## trigonal Sn2SiGe3 (P3m1), point defect Ge_Si^{0}, 24-atom cell, from the pure elements
PET-OMat-S (machine-learned potential) results
energy of formation: -0.21 eV

## GaAl4P3As2 (Imm2)
revPBE results
remark: doubtful
electron band mass: 0.35 m₀

## gupeiite (Fe3Si), (110) face, 5.9 Å film
LDA results
total magnetic moment per atom: 1.40 Bohr magnetons per atom

## orthorhombic ordered Hf0.5Ti0.5O2 (Pmn21)
PBE results
volume: 19.1 Å^3/atom